{"compound": "P1 Pd1 Sc1", "space_group": "#189", "method": "r2SCAN", "density of states within about 0.2 eV of the Fermi energy [states/eV per atom]": 0.145}
{"compound": "Au4 Y1 (1 1 0)", "space_group": "#12", "system": "10.6 Å slab", "method": "HSE06", "density of states within about 0.2 eV of the Fermi energy [states/eV per atom]": 0.313}
{"compound": "Sc3 Zr1 (1 1 0)", "space_group": "#123", "system": "4.5 Å slab", "method": "LDA", "density of states within about 0.2 eV of the Fermi energy [states/eV per atom]": 1.993}
{"compound": "In1 Sc1 Y1 Zn1 (1 1 0)", "space_group": "#216", "system": "10.0 Å slab", "method": "MS1", "density of states within about 0.2 eV of the Fermi energy [states/eV per atom]": 0.891}
{"compound": "La5 Mg6 Sr1", "system": "(001) film, t_film ≈ 8 Å, surface ∥ parent {110}_cubic, outermost La → Lu", "method": "LDA (VWN)", "remark": "doubtful", "density of states within about 0.2 eV of the Fermi energy [states/eV per atom]": 1.155}
{"compound": "B1 Ni2 Pd1 (0 1 0)", "space_group": "#63", "system": "8.3 Å slab", "method": "HSE03", "density of states within about 0.2 eV of the Fermi energy [states/eV per atom]": 0.476}
{"compound": "C2 N1 Zr3", "system": "(10-10) film, t_film ≈ 8 Å, surface ∥ parent {211}_cubic, outermost C → B", "method": "TM", "density of states within about 0.2 eV of the Fermi energy [states/eV per atom]": 0.542}
{"compound": "Sc2AuGa3", "space_group": "P3m1", "method": "r2SCAN", "density of states within about 0.2 eV of the Fermi energy [states/eV per atom]": 0.224}